formula; symmetry; case; theory; remark; result
BaSrMn2O5; P4/mmm; Ni substituting for Mn, 1 in 8; r2SCAN+rVV10; not the ground state; substitution energy 2.4 eV
As2 Ga3 Sb1; Cmc2_1; (110) slab, 12.1 Å slab; PET-OMat-S (machine-learned potential); -; surface energy 0.4 J/m2
Zr2NiZn3; P63/mmc; W substituting for Zr, 1 in 12; PET-OMAD-S (machine-learned potential); -; substitution energy 1.4 eV
Al8 Rh1; I4/mmm; (100) slab, 8.4 Å slab; rev-vdW-DF2; -; work function 4.1 eV
ordered CaIn0.5Ga0.5N; P4mm; -; DFT-HSE06; -; density of states within about 0.4 eV of the Fermi level 0.080 states/eV per atom
Sr2CuOsO6; I4/m; (100) surface, 5.3 Å film; r2SCAN+D3(BJ)-ATM; -; electron affinity 3.9 eV
ordered Fe3Al0.5Ga0.5Si2; P6/mmm; -; DFT-HSE06; -; net magnetic moment 1.0 μB/atom
Ca1 N1 Ni1 P1; P4/nmm; (100) slab, 9.0 Å slab; r2SCAN+rVV10; -; surface energy 1.6 J/m2
P4 Sn3; R-3m; (11-20) slab, 6.1 Å slab; AM05; -; calculated band gap 0.0 eV
Al3 La1 O6; C2/c; Y substitutional on La, sublattice concentration 1/4; DFT-r2SCAN; -; substitution energy 0.0 eV
FeCoNi2Pt4; I4/mmm; -; HISS; -; net magnetic moment 1.3 μB/atom
Co2 Ni1 Pd1; P3m1; -; OFR2; doubtful: the average over energy may be far from the value at the Fermi level itself, and can even change the other way; density of states within about 0.4 eV of the Fermi level 1.063 states/eV per atom
Ge3 Si1 Sn2; Pmm2; Bi substitutional on Ge (next to 2 Ge and 2 Si), sublattice concentration 1/12; r2SCAN+SOC; -; density of states within about 0.4 eV of the Fermi level 0.191 states/eV per atom
C1 Ge2 Si1; Pm; neutral interstitial C, 24-atom supercell; DFT-r2SCAN; -; density of states within about 0.4 eV of the Fermi level 0.104 states/eV per atom
N8 Ru1 Sc7; Fmmm; near pair; DFT-r2SCAN; -; "density of states within about 0.4 eV of the Fermi level 0.172 states/eV per atom; spin polarisation near the Fermi level -44.18 %; net spin moment of the cell 1.984 μB; largest spin moment on one atom 0.697 μB; interaction energy of the pair (negative for attraction) -0.203 eV"
Ba2 Ir1 O4; I4/mmm; -; DFT-PBEsol; -; formation energy -2.0 eV/atom
antiperovskite MgCo3C; Pm-3m; Cu substitutional on Mg, 25% Cu-doped; MGGAC; -; "density of states within about 0.4 eV of the Fermi level 0.552 states/eV per atom; spin polarisation near the Fermi level -49.03 %; net spin moment of the cell 18.7 μB; largest spin moment on one atom 1.645 μB"
MgZn2SSe2; P3m1; (11-20) surface, 6.0 Å film; optPBE-vdW; doubtful: it includes the strain energy of another functional's geometry; surface energy 0.5 J/m2
Co1 Fe1 Mn1 Pd1; P4mm; -; DFT-HSE06; -; net magnetic moment 2.2 μB/atom
Ca4 In1 Sb1; P4/mmm; (101) slab, 4.3 Å slab; DFT-HSE06; doubtful: this k-mesh is coarse for a metal; electron affinity 2.2 eV
Li2PdBr6; P-31m; sheet, 4 layers; rVV10; -; electron affinity 6.1 eV
ordered PdIn0.5Ga0.5; P6_3/mmc; -; r2SCAN-L; -; density of states within about 0.4 eV of the Fermi level 0.300 states/eV per atom
Zr2WMoC4; P2/m; -; rMS-RPBEl; -; density of states within about 0.4 eV of the Fermi level 0.301 states/eV per atom
strontium stannate; Imma; Ir substitutional on Sr, sublattice concentration 1/8; MS-B86bl; doubtful: it includes the strain energy of another functional's geometry; substitution energy 10.9 eV